With DD-PBE0 on HSE06 geometries, we obtain for Si on C's site next to interstitial F in 4H-SiC (space group P63mc) (4H polytype, charge 0, spin 1/2, on the hexagonal site of C, about Cs symmetry, nucleus: C with 4 Si at 1.85 to 1.91 Å, 3.19 Å from the atom with the most spin, mean of 2 alike) (remark: this charge is never the stable one) an isotropic ¹³C hyperfine coupling a of 7.23 MHz, an axial ¹³C hyperfine coupling b (A∥ = a + 2b) of 4.70 MHz and a net spin on the atom (in its Voronoi cell) of 0.040 electrons.